Calculations on AsLuSbSc [R3m, rhombohedral] with r²SCAN+rVV10 yield a density of 7.27 g/cm³, an energy above competing phases of 27 meV/atom, a cohesive energy of 5.06 eV/atom and a states at Fermi level of 0.13 per eV per atom.
With r²SCAN+rVV10, we obtain for Bi3MnRh [Cmmm, orthorhombic] a density of 10.39 g/cm³, an energy above competing phases of 23 meV/atom, a cohesive energy of 3.53 eV/atom and a states at Fermi level of 0.38 per eV per atom.
Calculations on SbTe [P-3m1, trigonal] with r²SCAN+rVV10 yield a density of 6.39 g/cm³, an energy above competing phases of 2 meV/atom, a cohesive energy of 2.76 eV/atom and a states at Fermi level of 0.02 per eV per atom.
With r²SCAN+rVV10, we obtain for Sb2SrTe4 [R-3m, rhombohedral] a density of 5.84 g/cm³, an energy above competing phases of 62 meV/atom and a cohesive energy of 3.12 eV/atom.
With r²SCAN+rVV10, we obtain for GeSe2 [P4_2/nmc, tetragonal] a density of 4.98 g/cm³, an energy above competing phases of 26 meV/atom and a cohesive energy of 3.41 eV/atom. As measured, GeSe2 (amorphous) has a density of 4.22 g/cm³. As measured, GeSe2 (phase not stated) has a cohesive energy of 3.14 eV per atom (heats of formation).
With r²SCAN+rVV10, we obtain for GaGe2LiP4 [I-42m, tetragonal] a density of 3.62 g/cm³, an energy above competing phases of 39 meV/atom and a cohesive energy of 3.64 eV/atom.
Calculations on CuMn2Te3 [Imm2] with r2SCAN yield a density of 5.30 g/cm³, an energy above competing phases of 55 meV/atom, a cohesive energy of 3.24 eV/atom and a states at Fermi level of 0.35 per eV per atom.
Calculations on H3Hf3N [R3m, rhombohedral] with r2SCAN yield a density of 12.49 g/cm³, an energy above competing phases of 9 meV/atom, a cohesive energy of 5.35 eV/atom and a states at Fermi level of 0.23 per eV per atom.
Calculations on ε-InNi [P6/mmm, hexagonal] with r2SCAN yield a density of 8.47 g/cm³, a cohesive energy of 3.75 eV/atom and a states at Fermi level of 0.42 per eV per atom.
With r²SCAN+U, we obtain for Li2O3V [Cc, monoclinic] a density of 3.71 g/cm³ and an energy above competing phases of 46 meV/atom.
With r2SCAN, we obtain for GeO6Ti2 [Pbcn, orthorhombic] a density of 4.95 g/cm³, an energy above competing phases of 22 meV/atom and a cohesive energy of 6.17 eV/atom.
Calculations on TaTe6Zr [Pm, monoclinic] with r²SCAN+D4 yield a density of 7.54 g/cm³, an energy above competing phases of 28 meV/atom and a states at Fermi level of 0.25 per eV per atom.
With r2SCAN, we obtain for Sc2IrO6 [P42/mnm] a density of 5.98 g/cm³, an energy above competing phases of 47 meV/atom and a cohesive energy of 6.00 eV/atom.
Calculations on Al3GeMgN5 [Pmn2_1, orthorhombic] with r2SCAN yield a density of 3.77 g/cm³, an energy above competing phases of 9 meV/atom and a cohesive energy of 5.29 eV/atom.
Calculations on 2H-S2W [P6_3/mmc, hexagonal] with optB86b-vdW yield a density of 7.60 g/cm³ and an energy above competing phases of -894 meV/atom. As measured, it has a density of 7.4 g/cm³.
With PBEsol, we obtain for Be2F8LiNa3 [C2/c, monoclinic] a density of 2.64 g/cm³.
With rev-vdW-DF2, we obtain for OSeSrZn [P6_3mc, hexagonal] a density of 4.97 g/cm³ and an energy above competing phases of -38 meV/atom.
Calculations on Y3InRh4O12 [Pmc21] with r2SCAN yield a density of 7.23 g/cm³, an energy above competing phases of 18 meV/atom and a cohesive energy of 5.67 eV/atom.
With r²SCAN+rVV10, we obtain for AcBi2 [P-1, triclinic] a density of 10.01 g/cm³, an energy above competing phases of 9 meV/atom, a cohesive energy of 3.83 eV/atom and a states at Fermi level of 0.42 per eV per atom.
Calculations on Cs6H6Si43 [R32, rhombohedral] with r2SCAN yield a density of 2.92 g/cm³, an energy above competing phases of 99 meV/atom and a cohesive energy of 3.95 eV/atom.
With r2SCAN, we obtain for RbMnN2 [Cmce] a density of 4.11 g/cm³, an energy above competing phases of 6 meV/atom, a cohesive energy of 3.75 eV/atom and a states at Fermi level of 0.20 per eV per atom.
With vdW-DF-cx, we obtain for As2MgSe2Te2 [R-3m, rhombohedral] a density of 5.64 g/cm³ and an energy above competing phases of 29 meV/atom.
Calculations on Rb2PdGe2Cl12 [C2/m] with r²SCAN+rVV10 yield a density of 2.83 g/cm³ and a cohesive energy of 3.09 eV/atom.
With r²SCAN+rVV10, we obtain for Au3RbSi2SnTe6 [P3, trigonal] a density of 6.42 g/cm³, an energy above competing phases of 38 meV/atom and a cohesive energy of 3.35 eV/atom.
Calculations on Mn3Te [P-1, triclinic] with r2SCAN yield a density of 6.41 g/cm³, an energy above competing phases of 317 meV/atom, a cohesive energy of 2.98 eV/atom and a states at Fermi level of 0.28 per eV per atom.
Calculations on CaInO [P4/mmm, tetragonal] with r2SCAN yield a density of 5.03 g/cm³, an energy above competing phases of 128 meV/atom, a cohesive energy of 4.46 eV/atom and a states at Fermi level of 0.20 per eV per atom.
Calculations on STe2 [C2, monoclinic] with r2SCAN yield a density of 4.96 g/cm³, an energy above competing phases of 28 meV/atom and a cohesive energy of 2.47 eV/atom.
Calculations on delafossite CuScO2 [R-3m] with r²SCAN+rVV10 yield a density of 4.63 g/cm³, an energy above competing phases of 25 meV/atom and a cohesive energy of 6.13 eV/atom.
Calculations on Pb4ZrTi3O12 [I4mm] with HSE06 yield a density of 7.54 g/cm³ and an energy above competing phases of 23 meV/atom.
With r2SCAN, we obtain for CoFeNi2 [I4/mmm, tetragonal] a density of 8.87 g/cm³, an energy above competing phases of 27 meV/atom, a cohesive energy of 4.77 eV/atom and a states at Fermi level of 0.58 per eV per atom.
With HSE06, we obtain for Ge2IrPtTaTi [Pmc2_1, orthorhombic] a density of 13.71 g/cm³ and an energy above competing phases of 162 meV/atom.
Calculations on BaBr3Cl11W6 [R3, rhombohedral] with r2SCAN yield a density of 4.80 g/cm³, an energy above competing phases of 13 meV/atom and a cohesive energy of 4.38 eV/atom.